{"compound": "SrCo2GeN", "space_group": "Cmcm, #63", "system": "Co_Ge[0] center, supercell of 30 atoms", "method": "WC", "remark": "doubtful", "density of states within about 0.4 eV of the Fermi level [states/eV per atom]": 0.702, "spin polarisation near the Fermi level [%]": -1.23, "net spin moment of the cell [μB]": 4.021, "largest spin moment on one atom [μB]": 1.817}
{"compound": "YLuS3", "space_group": "Cmcm", "system": "(110) surface, 10.7 Å film", "method": "r2SCAN+rVV10", "electron affinity [eV]": 4.40}
{"compound": "In3Al2N2P3 (11-20) surface", "space_group": "R3m, #160", "system": "d_slab = 3.8 Å", "method": "GGA-PBEsol", "surface energy [J/m2]": 0.66}
{"compound": "Mn4PSb3", "space_group": "Pm, #6", "method": "GGA-PBEsol", "volume [Å³/atom]": 15.9}